Task: estimate the PBE result for AcPt (#62).
Answer: heat of formation -1.13 eV atom⁻¹

Q: What does PBE give for BaS3Te (#62)?
A: The heat of formation is -0.91 eV atom⁻¹.